Simulation summary

SiHCl3 adsorbed on bare Ta(110) (coverage 0.81 per nm², intact) was studied in r²SCAN+rVV10 (remark: at best metastable, as a reacted form is lower in r2SCAN+rVV10), where its deformation energy of the surface equals 0.08 eV, its E_def(adsorbate) equals 0.01 eV, its adsorbate-slab interaction energy, excluding deformation energies equals -0.60 eV, its nonlocal correlation contribution to the adsorption energy (dispersion) equals -0.45 eV, its change in vibrational zero-point energy (ZPE) due to adsorption equals 0.00 eV and its harmonic wavenumber of the highest-frequency adsorbate mode equals 2296 1/cm. substitutional Ga at the Si site 1.9 Å below the Co/Si-terminated CoSi2(110) surface was studied in BEEF-vdW on rescaled rev-vdW-DF2 geometries (remark: the same calculation in rev-vdW-DF2 missed its lab check on pure metals), where its E_form(Ga_Si) with respect to GaH3(g) − 3/2 H2(g) and solid Si equals -0.69 eV and its seg. energy (ref. like site at depth 3.8 Å, negative favors this site) equals 0.04 eV. Within DD-PBE0 on HSE06 geometries, substitutional S on the O site neighboring substitutional Sr on the Hf site (S(O)–Sr(Hf)) in baddeleyite-type HfO2 (charge +1, spin 1/2, on the O site with 3 Hf at a mean 2.08 Å, about C1 symmetry, nucleus: O with 3 Hf at 2.04 to 2.13 Å, 2.55 Å from the atom with the most spin) (remark: this charge is never the stable one) is found to have an isotropic hyperfine interaction with the oxygen-17 nucleus of -17.7 MHz, an axial component of the ¹⁷O hyperfine tensor, (A∥ − A_iso)/2 of -9.17 MHz, a ¹⁷O quadrupole coupling constant of 0.97 MHz and a spin density integrated over the atom's Voronoi cell of 0.057 electrons. Within r²SCAN+rVV10, the band of the O-H stretch of weakly hydrogen-bonded OH bonded to Ga (one mode per cell) at the reacting site before the step O-H* + WF6 → O-WF5* + HF on OH-terminated amorphous InGaZnO4 (6.9 OH nm⁻²) (computational cell 1.2 nm² in area) (remark: such values missed their lab check in r2SCAN+rVV10; one small patch, and a learned potential made the glass) is found to have an ω_harm of 3688 1/cm and a harmonic frequency with H replaced by D of 2685 1/cm. Within r²SCAN+rVV10, the reaction In-O + HBr → In-Br + H-O of one molecule with one In-O bond in amorphous phase of In2O3 (at one 2.24 Å bond picked for a low transition state, with the attacked In bonded to 5 O, and the leaving O to 4 In at angles of 97°, 101° and 135° to the bond, before the molecule comes) (remark: a learned potential made the glass) is found to have a QTAIM charge of the attacked In center of 1.89 e and a net Bader charge on the departing O of -1.28 e. Within r²SCAN with HSE06 band edges, Ce on Hf's site in HfZrO4 (P-1) (an ordered alloy) (remark: a further charge may be stable; not checked against measurements) is found to have a q_max (stable charge states) of 0.00 e and a lowest stable charge state q of -1 e. Within r²SCAN-D4/SMD//B3LYP-D4 with no outer waters, the reaction [Ru(C2H3O2)(H2O)5]⁺ + C2H3O2⁻ ⇌ [Ru(C2H3O2)2(H2O)4] + H2O in water (ligand, in any protonation state: acetate) (remark: the same calculation in ωB97M-V/SMD missed its lab check; the method's mean absolute error on like measurements is 10.1 log units) is found to have a log10 of the complex formation constant at 25 °C of 10.3. Within transition-state theory on r²SCAN+rVV10, an aluminum adatom on niobium (100) (remark: this method missed its lab check on barriers; the prefactor is assumed, and may be tenfold off) is found to have an exchange rate per path with a surface atom at 25 °C of 1.8e-11 s⁻¹, an exchange rate per path with a surface atom at 100 °C of 9.8e-07 s⁻¹, an exchange rate per path with a surface atom at 250 °C of 0.25 s⁻¹ and an exchange rate per path with a surface atom at 400 °C of 250 s⁻¹. Within r²SCAN+rVV10, a shorted MIM capacitor with a wurtzite Al0.67Sc0.33N(0001) dielectric and Pt(111) electrodes (8 cation planes thick, ordered alloy with zigzag chains of the rarer cation, fcc Pt strained to fit the film, abrupt single-domain model, with Ti in place of the metal of the electrode's first plane at its top interface, polarized away from the top interface, planes counted from the interface that the polarization points away from) (remark: not checked against measurements; an electrode reconstructed) is found to have a cation–anion polar displacement along the film normal in cation plane 7 of 0.55 Å and a cation–anion polar displacement along the film normal in cation plane 8 of 0.60 Å. Within CCSD(T)//ωB97X-D3(BJ), gaseous Rh(Me-amd) (name: (N,N'-dimethylacetamidinato)rhodium) (remark: not checked against measurements; a ground state's spin is unsure) is found to have a VDE (anion) of 0.65 eV. Within HSE06-D3(BJ)//r²SCAN+rVV10, the ligand transfer F* + CF3COOH → CF3COO* + HF, which hands CF3COO to a top Zn atom (originally bonded to 4 F and 1 O) on fluorinated wurtzite ZnO(10-10) with 11.9 F/nm² (periodic surface cell, 1.34 nm² in area) (remark: r2SCAN+rVV10 missed its lab check on barriers; a lower path may exist; the barrier may be largely the molecule's release from another site; the product has a lower form; the saddle may be that of another motion; the surface is metastable, as it has a lower form) is found to have a max_(i<j) (Ej − Ei) along the reaction path, including desorption of 0.83 eV. Substitutional Ge on the Si site neighboring a missing O atom (Ge(Si)–v(O)) in low quartz (SiO2) (overall spin moment 1 μB when the defect charge is +1, 0 μB when it is 0, metastable arrangement when it is +1) was studied in DD-r²SCAN (remark: one charge is never the lowest (negative U); other motions may carry the capture; one vibration describes it poorly; such barriers missed their lab check, and real ones can be far lower), where its Marcus electron-capture barrier, q = +1 equals 1.34 eV. Substitutional Ni on the Ti site (Ni(Ti)) in antiferrodistortive SrTiO3 (charge -1, spin 1/2, about C1 symmetry, nucleus: O with 1 Ni at 1.91 Å, 1 Ti at 1.99 Å and 4 Sr at 2.62 to 2.80 Å, 1.91 Å from the atom with the most spin) was studied in r²SCAN on HSE06 geometries (remark: some of the distortion may be the host's own; in a test radical the isotropic part was over 25% off the all-electron value), where its isotropic hyperfine interaction with the oxygen-17 nucleus equals -11.9 MHz and its axial component of the ¹⁷O hyperfine tensor, (A∥ − A_iso)/2 equals 2.90 MHz. Within harmonic transition-state theory on RPBE//rev-vdW-DF2, the surface reaction SiF4(ad) → SiF3(ad) + F(ad) on the Si termination of tetragonal WSi2(112) in the presence of preadsorbed Si (14.5 atoms per nm²) (slab area 1.24 × 10⁻¹⁴ cm² per cell) (remark: the surface itself rearranges; an adsorbed state may be short-lived; the barrier may be far too high, as the path may not begin at the reactant's lowest pose; the search may have missed a lower arrangement of the layer; DFT didn't follow the whole path) is found to have a lg(k_rev/s⁻¹) at 300 °C, site-normalised, unit coverages of -4.1. isolated Al_ad on Cu(100) (biaxial tension, ε = 1.5%) was studied in RPBE (remark: the same calculation in r2SCAN+rVV10 missed its lab check on metal adatoms), where its Eb of the adatom relative to the free atom (negative = bound) equals -3.057 eV. Within PBEsol, the band of the symmetric Ti-O stretch of O bonded to three Ru and Ti (mixed with the Ru-O stretch of O bonded to three Ru and Ti; one mode per cell) at the reacting site after the step Ti(NMe2)4 → Ti(NMe2)3* + NMe2* on Ru(0001), with a quarter layer of O in hcp hollows (2×2) (1.0 nm² cell) (remark: the product may have lower forms) is found to have a bond length averaged over the stretching bonds of 1.974 Å.